Computed values

Ru4Au5 [I4/mmm] by r2SCAN+rVV10 → mean density of states in a window of roughly ±0.2 eV centred on EF 1.010 states/eV per atom
WNb2S3Se3 [P3m1] by rev-vdW-DF2 → mean density of states in a window of roughly ±0.2 eV centred on EF 0.541 states/eV per atom
1T-VS2 by HSE06+D3(BJ) → mean density of states in a window of roughly ±0.2 eV centred on EF 0.447 states/eV per atom
UNi4In [F-43m], uniaxial [110] strain of +1.5% by DFT-r2SCAN → mean density of states in a window of roughly ±0.2 eV centred on EF 1.015 states/eV per atom, electron spin polarization in an energy window around EF 23.15 %, largest local spin magnetic moment μ_spin 1.541 μ_B